Q: What does HSE06 give for a Si dangling bond (backed by two C and one N) near the interface of nitrided SiO2 on 4H-SiC(11-20) (0.6 Å into the 4H-SiC from interface 2, total charge 0, reaction: Si-H → H in one of that atom's back bonds) (remark: one path at one site in one model; this method missed its lab check)?
A: The Ea (forward) is 3.17 eV, the reverse energy barrier is 0.47 eV and the reaction energy ΔEr (EFS − EIS) is 2.70 eV.

Task: estimate the r2SCAN-D4//ωB97M-V result for the gas-phase reaction SiH3(SiMe3) → SiH2 + SiHMe3 (remark: the same calculation in ωB97M-V missed its lab check; the saddle lies below the separated products).
Answer: enthalpy of activation at 298 K (one step) 151.7 kJ/mol

Task: estimate the ωB97M-V/SMD//B3LYP-D4 with 12 explicit outer waters result for the acid dissociation [NiF(H2O)5]⁺ ⇌ [NiF(OH)(H2O)4] + H⁺ in water (remark: this method missed its lab check; the method's mean absolute error on like measurements is 1.6 log units).
Answer: −log₁₀ Ka (T = 25 °C) 12.1 and ΔrG° at 25 °C 69.2 kJ/mol

Task: estimate the r2SCAN result for interstitial O in Rh (space group Fm-3m) (most stable site, O next to 4 Rh).
Answer: O LVM energy (lowest of 3 modes, fixed host) 75 meV, intermediate ħω of the three localized O modes in a rigid host lattice 75 meV and highest vibrational mode energy ħω of O (host atoms fixed) 75 meV

Task: estimate the one-shot HSE06 on r2SCAN+rVV10 orbitals and geometries result for a free-standing (110) slab of tetragonal (P42/nmc) ZrO2 with 3 cation layers (pristine surface, indexed using lattice parameters 3.6, 3.6 and 5.2 Å) (remark: not checked against measurements; the film left that phase as it relaxed, and what it became depends on the search; the k-mesh can miss a band edge).
Answer: ionisation energy (mean of both faces) 8.27 eV, mean electron affinity of the two faces 2.89 eV and calculated Eg (counting any surface states) 5.38 eV

Q: What does LDA + Kubo-Greenwood on PBEsol geometries give for disorder due to antisite defects in orthorhombic HfSi (hafnium monosilicide) (space group Pnma, orthorhombic) (S_LRO = 0.75, versus 1 for the ordered crystal and 0 for random site occupancy, static ions, orientational average) (remark: not checked against measurements; spin-orbit coupling, which is left out, would probably raise it; the lattice partly rebuilt itself on relaxing; a cell changed shape, which a film might not allow)?
A: The electrical resistivity in the T → 0 limit is 177 μΩ-cm.

Task: estimate the r2SCAN+rVV10 on r2SCAN geometries result for an Ru atom dissolved interstitially in amorphous HfSiO4 (charge state 0, averaged over the lowest-energy site in each cell) (remark: not checked against measurements; a learned potential made the glass).
Answer: insertion energy relative to bulk Ru 3.50 eV and solution energy relative to an isolated Ru atom -3.17 eV

Q: What does ωB97M-V/SMD//B3LYP-D4 give for the scission of the B–O bond in the borosilicate glass model cluster B(OH)2-OSi(OH)3 by aqueous OH⁻ (explicit solvation by 3 further H2O, 1 mol dm⁻³ etchant, by an associative mechanism) (remark: this method missed its lab check; the change with temperature is unreliable)?
A: The Δ‡G at 80 °C (greatest increase from the reactants or any preceding local minimum) is 44.7 kJ/mol and the log10 of the Eyring rate constant per bond (s⁻¹) at 80 °C and 1 M etchant is 6.3.

Task: estimate the ωB97X-D3(BJ) result for the activated complex through which CH3CH2I oxidatively adds to Co(CO)3 in the gas phase to yield Co(C2H5)I(CO)3 (reaction path with 2S+1 = 2).
Answer: d(C–I) of the breaking bond 2.50 Å, MBO(C–I) for the breaking bond 0.55, distance between the Co and C atoms of the bond being made 2.17 Å, Mayer's bond order for the nascent cobalt-carbon bond 0.50, distance between the Co and I atoms of the bond being made 2.51 Å and Mayer's bond order for the nascent cobalt-iodine bond 0.66

Task: estimate the r2SCAN result for an O atom (bonded to 1 In, 1 Ga and 1 Zn; to 2 In, 1 Ga and 1 Zn without the defect; 2.94 Å from the defect) at an O vacancy holding one H (charge +1; as H on metal; the missing O was bonded to 1 In and 2 Ga; nearest metals Ga at 1.7 Å, In at 2.2 Å, Ga at 2.5 Å, Zn at 3.0 Å and Ga at 3.5 Å) in amorphous InGaZnO4 of low density (5.53 g/cm³) (remark: such values missed their lab check; a learned potential made the glass).
Answer: electric quadrupole coupling constant C_Q of the O-17 nucleus 3.90 MHz and asymmetry ηQ of the quadrupole coupling tensor 0.34

Q: What does PBEsol give for a vacancy of Si in fluorite-type CoSi2 (space group Fm-3m) (remark: not checked against measurements)?
A: The defect relaxation volume is -5.1 Å³, the strain derivative of the formation energy under tensile biaxial strain in the (001) plane is 48 meV/% and the strain coefficient of the formation energy for uniaxial stress along [100], tension positive is 15 meV/%.

Task: estimate the RPBE result for S on the Si site at the (111) twin boundary in MnP-type NiSi (1.14 nm² per solute atom) (remark: not checked against measurements; the cut leaves faces that lie above the crystal's plain ones).
Answer: Rice-Wang embrittlement energy per solute atom, signed negative for embrittlers and positive for cohesion enhancers, solute at its lowest-energy site on either fracture surface -1.65 eV

Q: What does a collision-limit estimate on ωB97M-V//PBE0-D3(BJ) with Lindemann falloff give for the gas-phase reaction (CH3)2NNH2 → N(CH3)2 + NH2 (remark: not checked against measurements)?
A: The log10 of the upper-bound rate coefficient in s⁻¹ (300 °C, 100 Pa N2 buffer gas) is -5.0.

Q: What does transition-state theory on r2SCAN+rVV10 give for the reaction Mo(CO)6 → Mo(CO)5* + CO at a full inhibitor layer of pivalic acid (bound by tBuCOOH + OH* → C5H9O2* + H2O; 3.6 per nm²) on amorphous Al2O3 with 7.2 OH/nm² (1.11 nm² supercell, gas pressure 10 Pa) (remark: not checked against measurements; from a constrained structure, not a true saddle; one patch of a glass that a learned potential made; the slab has a lower form; with estimated vibrations)?
A: The log10 A (s⁻¹), reaction from the adsorbed state, 250 °C is 12.3 and the base-10 logarithm of the unimolecular rate constant from the adsorbed state in s⁻¹ at 250 °C is -43.4.

Task: estimate the HSE06 on r2SCAN geometries result for an O atom (bonded to 2 In and 1 Ga; 3.46 Å from the defect) at interstitial H (charge -1; as a hydroxyl; nearest metals Zn at 2.4 Å, Zn at 2.6 Å, Ga at 2.7 Å, In at 2.8 Å and In at 2.8 Å) in amorphous In-Ga-Zn oxide (In:Ga:Zn = 4:2:3) (remark: such values missed their lab check; a learned potential made the glass; metals trap two of the electrons, and in HSE06 such forms are almost never as stable as charge +1).
Answer: electric quadrupole coupling constant C_Q of the O-17 nucleus 2.41 MHz

Task: estimate the ωB97X-D3(BJ) result for gaseous SiCl4(NHMe2)⁻ (doublet, anion of: tetrachloro(dimethylamine)silicon).
Answer: Si Hirshfeld charge 0.17 e, minimum Hirshfeld charge on a single Cl atom -0.37 e, max. Hirshfeld charge on one Cl atom -0.23 e, Hirshfeld charge on the dimethylamine ligand 0.04 e, Hirshfeld spin population on the Si atom 0.47 and min. Hirshfeld spin on one Cl atom 0.01